DFT results

r2SCAN+D3(BJ) gives SrYAlGa3 (R3m) a formation energy from the elements of -0.5 eV per atom. PBEsol predicts that Zn3Pt3Mg2 (Amm2, No. 38) has a formation energy from the elements of -0.6 eV per atom. HSE06 gives In3GaNAs3 (P3m1) a formation energy from the elements of -0.1 eV per atom. SevenNet-l3i5 (machine-learned potential) predicts that Sc4As3Se (Pm-3m, No. 221) has a formation energy from the elements of -1.5 eV per atom. PBEsol gives Ru3FeCo4 (Im-3m, No. 229) a formation energy from the elements of 0.3 eV per atom. PBEsol gives MoVNbO8 (Cm, No. 8) a formation energy from the elements of -2.3 eV per atom. rMS-RPBEl predicts that BiLi2Cs (Pmmn, No. 59) has a formation energy from the elements of -0.5 eV per atom. GAM predicts that SrPdRuGe2 (I-4m2) has a formation energy from the elements of -0.3 eV per atom.